According to r2SCAN+rVV10, a free-standing (111) slab of nonpolar orthorhombic (Pbcn) HfO2 with 5 cation layers (orientation referred to a 4.9 Å × 5.7 Å × 5.2 Å cell, in-plane strain εxx = εyy = -1.5%, uncovered faces) (remark: not checked against measurements; the film left that phase as it relaxed, and what it became depends on the search) has an excess stress per face along the cell's 7.04 Å edge (positive if tensile) of 1.33 N/m, an excess stress per face perpendicular to the cell's 7.04 Å edge (positive if tensile) of 3.34 N/m and a magnitude of the shear excess stress per face along the cell's 7.04 Å edge of 4.59 N/m.